Simulation summary

Calculations on Zn3STe2 (space group P63mc) with PET-OMAD-S (machine-learned potential) yield a formation energy of -0.48 eV/atom.
Calculations on Ca3SeC3 (space group P-6m2) with GGA-PBEsol yield a formation energy of -0.60 eV/atom.
With HSE, we obtain for Zn3Cu2Pt (space group P4/mmm) a formation energy of -0.31 eV/atom.
Calculations on In3TlLa6 (space group Pmm2) with r²SCAN yield a formation energy of -0.53 eV/atom.
With WC, we obtain for Cr3V (space group Immm) a formation energy of -0.06 eV/atom.
Calculations on HfSrSi2O7 (space group Cmcm) with DFT-LDA (remark: doubtful: it includes the strain energy of another functional's geometry) yield a formation energy of -3.32 eV/atom.
With SevenNet-0 (machine-learned potential), we obtain for GaPd5P (space group P4/mmm) a formation energy of -0.56 eV/atom.
Calculations on In4PdNi (space group P4/mmm) with SevenNet-0 (machine-learned potential) yield a formation energy of -0.29 eV/atom.
With PET-MAD-S 1.6 (machine-learned potential), we obtain for HgPbTeSe (space group Cm) a formation energy of -0.32 eV/atom.
With GGA-PBEsol, we obtain for ordered CsPbBr0.5Cl2.5 (space group Cm) a formation energy of -1.54 eV/atom.
Calculations on AgYS2 (space group Pmm2) with GGA-PBEsol yield a formation energy of -1.30 eV/atom.
Calculations on 312 MAX phase Ti3C2Sn with r²SCAN yield a formation energy of -0.94 eV/atom.
Calculations on Mo3ZrN2 (space group Amm2) with r²SCAN+D3(BJ) yield a formation energy of -0.59 eV/atom.
With SCAN, we obtain for GaLiNa2I4 (space group I4/mmm) a formation energy of -1.26 eV/atom.
With r²SCAN, we obtain for Al6AgLa (space group P4/mmm) a formation energy of -0.27 eV/atom.
Calculations on Pt2Mo5Ta (space group P-4m2) with DFT-LDA (remark: doubtful: it includes the strain energy of another functional's geometry) yield a formation energy of -0.18 eV/atom.